DFT results

Formula & Case & Method & Remark & Initial-state Zn 1s core-level binding energy shift relative to the Zn average in the defect-free film [eV] & Initial-state zinc 1s core-electron binding energy minus that of the same atom without the defect [eV] \\
\hline
InGaZnO₄ (amorphous, quench rate = 3 K/ps) & Zn atom (bonded to 4 O; 2.91 Å from the defect) at interstitial H (charge +1; as a hydroxyl; nearest metals Zn at 2.4 Å, In at 2.6 Å, In at 2.7 Å, Zn at 2.9 Å and Zn at 3.0 Å) & r²SCAN & not checked against measurements; a learned potential made the glass; without the cell's charged background, about 0.2 eV higher per unit of positive charge; with the core hole its sign may differ & 0.04 & -0.06 \\